Rh2Ir2ZrSc3 (P4mm, #99)
functional: PET-OMAD-S (machine-learned potential)
wavenumber of the lowest-lying optical phonon at the Brillouin zone centre (negative if imaginary): 63.87 cm^-1

MoWMg2 (P4mm, #99)
functional: MACE-MPA-0 (machine-learned potential)
wavenumber of the lowest-lying optical phonon at the Brillouin zone centre (negative if imaginary): 51.32 cm^-1

Cu2InLuTe4 (P2/m, #10)
functional: PET-OMat-S (machine-learned potential)
wavenumber of the lowest-lying optical phonon at the Brillouin zone centre (negative if imaginary): 33.77 cm^-1

In4Ge4Te3S (Pm)
functional: PET-OMat-S+D3(BJ) (machine-learned potential)
wavenumber of the lowest-lying optical phonon at the Brillouin zone centre (negative if imaginary): 30.26 cm^-1

Rb2PdS2 (Cmc21)
functional: PET-OMat-S (machine-learned potential)
wavenumber of the lowest-lying optical phonon at the Brillouin zone centre (negative if imaginary): 16.12 cm^-1

HfCuLa3Se7 (P63, #173)
functional: PET-OMat-S (machine-learned potential)
wavenumber of the lowest-lying optical phonon at the Brillouin zone centre (negative if imaginary): 40.50 cm^-1

PtCo4Mn (P2/m, #10)
functional: SevenNet-0 (machine-learned potential)
wavenumber of the lowest-lying optical phonon at the Brillouin zone centre (negative if imaginary): 60.66 cm^-1

Sc6O (P-31m, #162)
functional: GGA-PBEsol
wavenumber of the lowest-lying optical phonon at the Brillouin zone centre (negative if imaginary): 153.0 cm^-1